Calculated properties

When LiBiZr2Se6 (Pmm2) (at 1 GPa) is calculated with GGA-PBEsol, the cell volume per atom is 27.8 Å³ per atom.

When Ba3Sn2Te7 (I4/mmm) (at 2 GPa) is calculated with r²SCAN, the cell volume per atom is 36.1 Å³ per atom.